the aqueous cleavage of the B-N bond of B(NH2)2-NHB(NH2)2 (a cluster model of boron nitride) by H3PO4, 3 further explicit waters, etchant at 1 mol/L, associative path
functional: r2SCAN-D4/SMD//B3LYP-D4
remark: this method missed its lab check
Gibbs energy of the third intermediate relative to the separated reactants (adduct, 25 °C): -40.8 kJ/mol
Gibbs energy of the fourth transition state relative to the separated reactants (B-N breaks, 25 °C): -14.8 kJ/mol
Gibbs energy of the product complex relative to the separated reactants (25 °C): -108.0 kJ/mol